Computed values

Al8PAs7 (R3), neutral aluminum vacancy (V_Al) (site 2 of 4), cell size N_atoms = 64 by DFT-r2SCAN → mean outward shift of the defect site's first shell of neighbours -0.149 Å, largest shift of a host atom 0.527 Å